First-principles data

crystal & symmetry & theory & incompressibility [GPa] & measured \\
\hline
Nb & Im-3m & r2SCAN & 175 & bulk modulus = 170.2 GPa (298 K, isothermal) \\
V2AlC & P63/mmc & r2SCAN & 185 & bulk modulus = 201 GPa (MAX phase) \\